First-principles data

Within r²SCAN+rVV10, isolated Cu_ad on Ru(0001) with a 1/4 ML O adlayer (remark: not checked against measurements; the slab's magnetism may be an artefact; the added element's arrangement is assumed) is found to have a hopping diffusion barrier E_hop along the lowest-barrier direction of 0.237 eV.